Simulation summary

Crystal  Space group  Functional  Remark  Energy of mixing from TiCu6Al and TiCu6Ni in the Pmm2 structure [meV/atom]
orthorhombic NiAlCu₁₂Ti₂  Fmm2  SCAN  doubtful: it includes the strain energy of another functional's geometry  2.656